First-principles data

Sr2CuNpS5 (space group Cmc21) | r2SCAN | electron effective mass m_e* along the a direction 3.0 m_e | electron effective mass along b 12 m_e
ZrNa2F6 (space group P2_1/c) | r2SCAN | effective mass m_n* for electrons 17° away from the a axis 33 m_e
VAg3Se4 (space group Pmn2_1) | r²SCAN+rVV10 | electron effective mass m_e* along the c direction 1.5 m_e | electron effective mass along b 2.8 m_e | electron effective mass m_e* along the a direction 3.5 m_e
NaSrYH6 (space group P3) | r2SCAN | electron effective mass in the ab plane 1.3 m_e | electron effective mass m_e* along the c direction 0.60 m_e
PaPtKTe3 (space group Cmcm) | r²SCAN+rVV10 | electron effective mass m_e* along the a direction 6.4 m_e
Mo2ZrO8 (space group P-3m1) | r2SCAN | electron effective mass in the ab plane 0.69 m_e | electron effective mass m_e* along the c direction 4.5 m_e
C13H10NO2P (space group C2) | r²SCAN+rVV10 | electron effective mass along b 3.2 m_e | m_e* (19° from [10−1]) 41 m_e
KRb3Cs2F6 (space group C2/m) | r2SCAN | m_e* (15° from c*) 0.48 m_e | m_e* perpendicular to that axis 0.47 m_e
Tl3Mg2SnF9 (space group P-3m1) | r2SCAN | electron effective mass in the ab plane 1.0 m_e | electron effective mass m_e* along the c direction 0.98 m_e
C12OBr10 (space group P-1) | r²SCAN+rVV10 | conduction-band effective mass 19° off the ac-plane normal 0.53 m_e | m_e* (19° from [111]) 0.66 m_e | m_e* (13° from [10−1]) 1.9 m_e
Ag2Mo3Te3O16 (space group C2) | r2SCAN | electron effective mass perpendicular to the bc plane 1.7 m_e | electron effective mass along b 2.2 m_e | electron effective mass m_e* along the c direction 5.5 m_e
C6H4CuN2O10 (space group C2/c) | r²SCAN+rVV10 | m_e* (27° from c*) 3.5 m_e | electron effective mass along b 26 m_e | m_e* (5° from [10−1]) 30 m_e
CoNi2Rb2S4 (space group Fmmm) | r2SCAN | electron effective mass m_e* along the a direction 0.83 m_e | electron effective mass m_e* along the c direction 1.8 m_e | electron effective mass along b 2.4 m_e
Sr2HfO4 (space group P42/ncm) | r2SCAN | electron effective mass in the ab plane 0.40 m_e | electron effective mass m_e* along the c direction 4.8 m_e
C10H14B2Cl4MnN2O4 (space group P-1) | r²SCAN+rVV10 | m_e* (12° from [1−10]) 2.4 m_e | m_e* (28° from [110]) 3.3 m_e | out-of-plane (⊥ ab) electron effective mass m* 46 m_e
NaCuAsO4 (space group P21/c) | r2SCAN | electron effective mass along b 15 m_e | m_e* (4° from c*) 16 m_e | effective mass m_n* for electrons 4° away from the a axis 41 m_e